Simulation summary

Calculations on Np(PO4)F in P21/c with r2SCAN yield an elastic constant (C44) of 75.5 GPa, an elastic constant (C55) of 14.0 GPa, an elastic constant (C66) of 42.3 GPa, an elastic constant (C15) of -0.7 GPa, an elastic constant (C25) of -14.7 GPa and an elastic constant (C35) of -19.1 GPa. Calculations on Ga₂Si₂O₇ in No. 12 with r2SCAN (remark: elastically unstable) yield an elastic constant (C11) of 239 GPa, an elastic constant (C12) of 144 GPa, an elastic constant (C13) of 142 GPa, an elastic constant (C22) of 311 GPa, an elastic constant (C23) of 160 GPa and an elastic constant (C33) of 352 GPa.